| Formula | Symmetry | Case | Theory | Remark | Result |
|---|---|---|---|---|---|
| Ti(C2H5)I3(a) + H(a) → TiI3(a) + C2H6(a) on Al3Ti(110) (Al-terminated) | - | - | harmonic transition-state theory on RPBE//rev-vdW-DF2 | - | log10 of the forward reaction rate per site in s⁻¹ at unit coverages and 200 °C 6.4; log10 of the forward reaction rate per site in s⁻¹ at unit coverages and 300 °C 7.7; log10 of the forward reaction rate per site in s⁻¹ at unit coverages and 400 °C 8.6; lg(k_rev/s⁻¹) at 300 °C, site-normalised, unit coverages -3.4 |
| Au | Fm-3m, No. 225 | free-standing (111) nanofilm (thickness 1.19 nm), 5 atomic layers, 300 K, current along [10-1] | PBEsol on rescaled r2SCAN geometries | not checked against measurements | width-normalized ballistic conductance 14.3 G₀/nm; conductance per unit cross-section in the ballistic limit 0.937 ×10¹⁵ S/m²; (G_bal/A)/(G_bal/A)_bulk 1.02; conductivity ratio σ/σ_bulk assuming equal, constant relaxation times 0.970 |
| gas-phase dissociation Ir(CNMe) → Ir + CNMe | - | CNMe: methyl isocyanide | ωB97M-V//ωB97X-D3(BJ) | not checked against measurements | dissociation energy at 0 K 2.52 eV |
| reaction Ni(acac)2* + H* → Ni(acac)* + Hacac* on Ni/Si-terminated NiSi(111) | - | Hacac: acetylacetone (enol), acac: acetylacetonate | rev-vdW-DF2 | this method puts whole depositions too far uphill; an adsorbed state has a lower form, perhaps behind a barrier | ΔrE for separately adsorbed species -1.57 eV |
| SiO2 on Si3N4 | - | Si atom (bonded to 3 N at 1.80 to 2.12 Å; 3.4 Å from the defect's centre; 6.3 Å into the amorphous Si3N4 from the interface) at an N vacancy (charge -2; spin moment 1 μB; 4.6 Å into the amorphous Si3N4 from the interface) in a stack | r2SCAN ΔSCF on HSE06 geometries | atoms' shifts narrowly missed their lab check; one small model of the interface; the mean of any spin-split line; atoms move off their sites; the frozen core made Si's shifts 12% too large in test molecules | core-level shift (CLS) of Si 2p from its mean binding energy inside the pristine (defect-free) amorphous Si3N4 -2.60 eV |
| isolated neutral Ca–Ru atom pair | - | lowest electronic state found, classical scattering by the repulsive part of the potential, by centre-of-mass energy | scalar-relativistic r2SCAN | not checked against measurements | transport cross section at 100 eV 3.73 Å²; transport cross section at 300 eV 2.38 Å²; transport cross section at 1000 eV 1.32 Å²; transport cross section at 3000 eV 0.655 Å² |
| amorphous phase of In-Ga-Zn-O with 3:1:1 cation stoichiometry | - | In atom (with a share of the trapped electrons; neighbours O at 2.14, 2.17, 2.20 and 2.34 Å; nearest metal Ga at 2.73 Å; 1.45 Å from the defect) at an O vacancy (charge 0; the missing O was bonded to 2 In, 1 Ga and 1 Zn; nearest metals In at 1.4 Å, Ga at 1.7 Å, Zn at 2.5 Å, In at 2.5 Å and In at 3.7 Å) | HSE06 ΔSCF on r2SCAN geometries | not checked against measurements; a learned potential made the glass | XPS chemical shift ΔEb of the In 3d level relative to its mean in the defect-free film -0.24 eV |
| GaN | - | W interstitial defect, net spin 1 μB at charge +5 and 0 μB at charge +4 | DFT-r2SCAN | an unsure charge correction; one charge would lose its carrier to a band; such barriers missed their lab check, and real ones can be far lower | electron capture barrier Eb (classical, CCD, initial charge state q = +5) 1.82 eV; Marcus barrier for electron capture in charge state +5 1.36 eV; classical hole capture barrier at charge +4 from the configuration coordinate diagram 0.24 eV; hole capture barrier from Marcus theory (initial charge state +4) 0.23 eV |
| aluminum incorporated on ruthenium sites at the Σ9 symmetric tilt GB (plane (221), rotation axis [1-10]) in CsCl-type RuAl | - | 3.75 solute atoms per nm² | LAK + Landauer transport | the same calculation in r2SCAN missed its lab check on pure metals' clean boundaries; may not be converged | solute contribution to the specific grain boundary resistance 1.05 fΩ m²; resistance–area product (RA) 1.95 fΩ m²; electron reflection coefficient R (mean) 72.8 %; Landauer–Büttiker conductance per unit area 0.3738 ×10¹⁵ S/m² |
| isolated neutral O–Cs atom pair | - | lowest electronic state found, relative to the separate atoms | scalar-relativistic LDA | not checked against measurements | interaction energy at a separation of 0.5 Å 861.2 eV; interaction energy at a separation of 0.6 Å 490.9 eV; interaction energy at a separation of 0.7 Å 298.4 eV; interaction energy at a separation of 0.8 Å 186.4 eV; interaction energy at a separation of 0.9 Å 114.3 eV; interaction energy at a separation of 1 Å 68.01 eV |
| Ge | Fd-3m | in shear on (111) along [-1-12], other stresses relaxed | DFT-r2SCAN | past the first instability in r2SCAN | bond length d of the most stretched Ge–Ge pair at a shear strain of 24.5% 2.567 Å; bond length d of the most stretched Ge–Ge pair at a shear strain of 26.2% 2.585 Å; bond length d of the most stretched Ge–Ge pair at a shear strain of 28% 2.604 Å |
| a free-standing (101) film of 8 cation layers cut from polar orthorhombic (Pca21) Hf0.5Zr0.5O2 | - | polar axis c, Hf and Zr in alternate planes, at +3% biaxial strain, with 1 × (OH⁻ added on the positive face and H⁺ added on the negative face) per 39 Å² cell | r2SCAN+rVV10 | not checked against measurements; sensitive to the arrangement of H; the k-mesh can miss a band edge | ionization energy (IE) of the surface toward which the polarization points 7.01 eV; IP (P⁻ surface) 5.35 eV; P+ surface electron affinity 3.37 eV; depth of the conduction band minimum below the vacuum level of the negative polar face 1.70 eV; computed Eg (counting any surface states) 3.64 eV |